Calculated properties

Ga3Ni2Ge (R3m, no. 160), (01-12) slab, no spin / r²SCAN / surface energy 1.22 J m-2
Zr4O (R-3, no. 148), (0001) slab / r²SCAN / surface energy 1.81 J m-2
PbPtSe (P213), (100) surface / r²SCAN / surface energy 0.69 J m-2
Sn2GaNb5 (I4/mcm, no. 140), (001) slab / r²SCAN / surface energy 1.87 J m-2
ordered Au2Se0.0625S0.9375 (P-43m, no. 215), (211) slab / r²SCAN (remark: may be polar) / surface energy 0.57 J m-2
Zr15GeO32 (P1, no. 1), (11-3) slab / r²SCAN / surface energy 1.19 J m-2
AlGaAsP (I2_12_12_1, no. 24), (110) slab / r2SCAN+rVV10 / surface energy 1.01 J m-2
Al3Sc9O2 (P-3m1, no. 164), (0001) slab / r2SCAN+rVV10 / surface energy 1.50 J m-2
PrAl2Si2 (P-3m1), (10-12) surface / GGA-PBEsol / surface energy 0.99 J m-2
Zn2SnO4 (Pnma), (010) surface / r²SCAN / surface energy 0.58 J m-2
Sn2Zn2AsP3 (C2, no. 5), (30-1) slab / r²SCAN / surface energy 0.82 J m-2
Na2Pb3S4 (C2/m), (001) surface / r2SCAN+rVV10 / surface energy 0.33 J m-2
Cd7ZrSb16 (C2, no. 5), (100) slab / r²SCAN / surface energy 0.35 J m-2
Cd2Cu2Ba2S5 (C2/m, no. 12), (10-1) slab / r²SCAN / surface energy 0.42 J m-2
Ir3Zr2Hf (Immm, no. 71), (114) slab / r²SCAN / surface energy 2.11 J m-2
Ni3Mg2Si (R-3m, no. 166), (0001) slab, no spin / r2SCAN+rVV10 / surface energy 2.14 J m-2
AlZnTi2 (P4/mmm, no. 123), (001) slab / r²SCAN / surface energy 2.00 J m-2
Be2MnSi (R3m, no. 160), (10-14) slab / GGA-PBEsol / surface energy 1.84 J m-2
Ga2ZnGeN4 (Pmn2_1, no. 31), (010) slab / r2SCAN+rVV10 / surface energy 2.04 J m-2
cubic strontium zirconate, (210) slab / r2SCAN+rVV10 / surface energy 1.52 J m-2
Sb5Se5S2 (C2/m, no. 12), (101) slab / r2SCAN+D4 / surface energy 0.25 J m-2
AuTa5 (Cmmm, no. 65), (151) slab / GGA-PBEsol / surface energy 2.64 J m-2
Ga8CuSc2 (P4/mmm, no. 123), (100) slab / r2SCAN+rVV10 / surface energy 1.16 J m-2
Pr3Si2S8Cl (C2/c, no. 15), (312) slab / r²SCAN / surface energy 0.48 J m-2